DFT results

amorphous Ga2O3, Ga atom (bonded to 4 O at 1.80 to 1.83 Å), defect-free, quenched sample 7 by r²SCAN (remark: such values missed their lab check; a learned potential made the glass) => quadrupole coupling C_Q of ⁷¹Ga 13.5 MHz, field-gradient asymmetry η 0.64
amorphous gallium zinc oxide with an atomic Ga:Zn ratio of 2:1, Ga atom (bonded to 4 O at 1.79 to 1.88 Å), pristine, quenched model 7 by r²SCAN (remark: such values missed their lab check; a learned potential made the glass) => quadrupole coupling C_Q of ⁷¹Ga 18.6 MHz, field-gradient asymmetry η 0.62